Calculated properties

r²SCAN predicts that Pd14PtBi in Amm2, #38 has a mean atomic volume of 15.5 A^3/atom. r²SCAN predicts that RbTlCO3 in C2/m, #12 has a mean atomic volume of 19.7 A^3/atom. r²SCAN gives Sc4Rh2Ir in R-3m a mean atomic volume of 18.6 A^3/atom. r2SCAN+rVV10 predicts that Ta3WS8 in Imm2, #44 has a mean atomic volume of 19.1 A^3/atom. r²SCAN gives Co2Rh4GaAl in P4/mmm a mean atomic volume of 13.1 A^3/atom. r²SCAN predicts that Y2Ni3PdP4 in P-4m2, #115 has a mean atomic volume of 14.8 A^3/atom. r²SCAN predicts that CsK2PdF5 in P4/mbm, #127 has a mean atomic volume of 18.5 A^3/atom. r2SCAN+U+rVV10 gives Rb3TiBr6 in P2_1/c, #14 a mean atomic volume of 35.5 A^3/atom. r²SCAN gives MnCo2GaC in P4/mmm, #123 a mean atomic volume of 11.1 A^3/atom. r²SCAN predicts that Y2Pt3AgSi4 in P-4m2 has a mean atomic volume of 17.4 A^3/atom. r²SCAN predicts that La2Rh2Zn3 in C2/m, #12 has a mean atomic volume of 20.1 A^3/atom. r2SCAN+rVV10 gives C8H20F4O4Te in P2_1, #4 a mean atomic volume of 9.0 A^3/atom. r²SCAN gives PdCuAl in Cmcm, #63 a mean atomic volume of 13.3 A^3/atom. r2SCAN+rVV10 gives AgAuSn2Te4 in P2/m, #10 a mean atomic volume of 26.9 A^3/atom. r²SCAN gives Ca3AgAu2 in Cmmm a mean atomic volume of 23.9 A^3/atom. r2SCAN+rVV10 predicts that Sr2MnAlTe5 in Cmc2_1, #36 has a mean atomic volume of 31.9 A^3/atom.